Simulation summary

| crystal | space group | system | theory | surface formation energy [J m⁻²] |
|---|---|---|---|---|
| KNbO3 | Amm2 | (010) surface | r2SCAN+rVV10 | 1.2 |